DFT (r2SCAN) run on wurtzite InN, Na replacing In (remark: the spin is unsure; this charge state isn't settled) finished: m_loc(Na), q = 0, PAW-sphere projection = 0.01 Bohr magnetons, m_loc(Na), q = -1, PAW-sphere projection = 0.00 Bohr magnetons